Simulation summary

- atomic N adsorbed as a layer on the Al- and Ni-terminated (110) face of NiAl, θ_N = 5.7 atoms/nm²: BEEF-vdW on rescaled rev-vdW-DF2 geometries (remark: the same calculation in rev-vdW-DF2 missed its lab check on pure metals) mean adsorption energy per N atom (N taken from gaseous NH3 minus 3/2 H2, negative if exothermic) 0.81 eV
- layer of atomic N on the Si-terminated tetragonal WSi2(112) surface, θ_N = 4.8 atoms/nm²: r²SCAN+rVV10 on rescaled rev-vdW-DF2 geometries (remark: the same calculation in rev-vdW-DF2 missed its lab check on pure metals) mean adsorption energy per N atom (N taken from gaseous NH3 minus 3/2 H2, negative if exothermic) 0.03 eV
- a layer of atomic N on the W(110) surface, 10.5 N atoms/nm²: BEEF-vdW on rescaled rev-vdW-DF2 geometries (remark: the same calculation in rev-vdW-DF2 missed its lab check on pure metals) mean adsorption energy per N atom (N taken from gaseous NH3 minus 3/2 H2, negative if exothermic) -0.54 eV